Computed values

[HSE06 ΔSCF on r2SCAN+rVV10 geometries] amorphous HfO2 bearing 6.7 OH groups per square nanometer, Cl atom (in C2H6ClSi; bonded to Si; accepting an H bond from O) of reacted SiMe2Cl2 (split into C2H6ClSi (on O) and Cl (on Hf)), 0.84 nm⁻² coverage (remark: not checked against measurements; one small patch, and a learned potential made the glass; other products may be lower): core-level Cl 2p3/2 binding-energy shift (relative to Cl bonded to Si in gaseous SiMe2Cl2) = -1.51 eV
[HSE06 ΔSCF on r2SCAN+rVV10 geometries] α-cristobalite SiO2(101) surface with 4.9 single silanol groups per nm², Cl atom (bonded to Ta; Cl-Ta 2.25 Å) of intact adsorbed TaCl5, 0.61 nm⁻² coverage (remark: not checked against measurements): Cl 2p3/2 binding energy shift with respect to the mean Cl bonded to Ta in the free TaCl5 molecule (5 atoms) = -0.64 eV